First-principles data

H-terminated Si(001)-(2×1) except at the reaction site, reaction SnH4(g) → SnH3* + H* (dissociative adsorption) at the two atoms of one dimer (bare Si and bare Si), 2.36 nm² surface cell by rev-vdW-DF2//r²SCAN+rVV10 (remark: not checked against measurements) → E_ads before reaction (negative = bound) -0.49 eV, energy of reaction, from isolated reactants to product -2.48 eV